{"compound": "amorphous SiOCN with 11% H (modelled as Si40O40N18C10H14)", "system": "reaction Si-N + H2O → Si-OH + H-N of one molecule with one Si-N bond, at one 1.73 Å bond picked as typical, with the attacked Si bonded to 2 O, 1 N and 1 C, and the leaving N to 3 Si at angles of 116° and 118° to the bond, with the molecule beside it, before it reacts", "method": "r2SCAN+rVV10", "remark": "the glass is a bond-switching model", "Bader charge on the attacked Si atom [e]": 3.09, "partial charge (Bader) on the leaving N [e]": -2.32, "net atomic charge of the molecule's O from Bader analysis [e]": -1.25, "net Bader charge on the transferring H [e]": 0.63}
{"compound": "Cl on O's site in amorphous In-Ga oxide (In:Ga = 1:1)", "method": "HSE06 (relaxed in HSE06)", "remark": "a learned potential made the glass; not checked against measurements", "O vacancy filling energy standard deviation across sites (½Cl₂ as the source, initial charge +2, final charge +1, Fermi energy at the CBM) [eV]": 0.70}
{"compound": "the aqueous cleavage of the Sn-N bond of Sn(OH)3-NHSn(OH)3 (a cluster model of the oxidised surface of a nitride of Sn) by HCl", "system": "3 further explicit waters, etchant at 1 mol/L, its parts already together, a path on which the metal first binds the new group", "method": "LC-ωPBE-D3(BJ)/SMD//B3LYP-D4", "remark": "this method missed its lab check; the metal has fewer neighbors than in many solids, so may react far more easily than its film; the metal may hold too few waters; ωB97M-V's barriers on metals are below measured ones; forms with a further bridge, which can be much lower, were left out", "free energy of activation ΔG_act (25 °C, max. rise from reactants or any prior minimum) [kJ mol⁻¹]": 53.6, "log₁₀(k_TST/s⁻¹) per bond (25 °C, [preassociated etchant] = 1 M)": 3.4}
{"compound": "the reactant complex of the gas-phase protolysis TaF5 + N2H4 → Ta(NH2NH)F4 + HF", "system": "singlet", "method": "ωB97X-D3(BJ)", "entropy minus the summed entropies of the isolated reactants, all at 1 bar and 298 K [J/(mol K)]": -155.2, "Hirshfeld charge of the first reactant fragment [e]": -0.29}
{"compound": "unimolecular decomposition of POF₂(g) to PF₂(g) and O(g)", "method": "B2GP-PLYP-D3(BJ)//ωB97X-D3(BJ)", "remark": "not checked against measurements", "bond strength (BDE, 0 K) [eV]": 5.06}
{"compound": "Ru", "space_group": "P63/mmc", "system": "free-standing 1.76 nm thick (11-20) film, 13 atomic layers", "method": "PBEsol on rescaled r2SCAN geometries", "remark": "this method missed its lab check on elements' work functions", "workfunction ϕ [eV]": 4.51}
{"compound": "4H-SiC", "system": "C-H pair (Cᵢ–Hᵢ), 4H polytype, charge 0, spin 1/2, about Cs symmetry, nucleus: C with 4 Si at 1.88 to 1.91 Å, 3.01 Å from the atom with the most spin, mean of 2 alike", "method": "PBEsol on HSE06 geometries", "¹³C Fermi contact term a [MHz]": 20.1, "¹³C anisotropic hyperfine parameter b (A∥ = a + 2b) [MHz]": 1.73, "atomic spin population (Voronoi partitioning) [electrons]": 0.018}
{"compound": "gas-phase dissociative ionization e⁻ + BH(NEtMe) → B(NEtMe) + H⁺ + 2 e⁻", "method": "CCSD(T)//ωB97X-D3(BJ)", "remark": "not checked against measurements", "0 K thermochemical threshold energy [eV]": 16.50}